ωB97M-V//ωB97X-D3(BJ) predicts that gaseous ZnMeF (name: fluoro(methyl)zinc) has a C 2p character of the vertically ionized orbital of 68 %, a Zn 4s character of the vertically ionized orbital of 14 %, a F 2p character of the vertically ionized orbital of 8 %, a fraction of the orbital vacated by vertical ionization not spanned by the occupied free-atom shells of 5 % and a root-mean-square radius of the orbital emptied on vertical ionisation of 1.5 angstrom.

GGA-PBEsol gives LaRh2Ge2 [I4/mmm] (r2SCAN structure) an average carrier speed at the Fermi level of 5.12 ×10⁵ m/s.

r2SCAN+rVV10//rev-vdW-DF2 gives 1,3-cyclohexadiene adsorbed on Mo(321) (chd: 1,3-cyclohexadiene) (remark: the same calculation in rev-vdW-DF2 missed its lab check on binding energies) a harmonic Gibbs free energy of adsorption at 10 Pa and 200 °C of -2.04 eV, a harmonic Gibbs free energy of adsorption at 10 Pa and 300 °C of -1.77 eV and a harmonic Gibbs free energy of adsorption at 10 Pa and 400 °C of -1.50 eV.

r2SCAN+rVV10 predicts that Cu(111) covered by one pseudomorphic Zn monolayer (remark: the added element's arrangement is assumed) has a Zn d-band center relative to EF, topmost layer of -7.65 eV.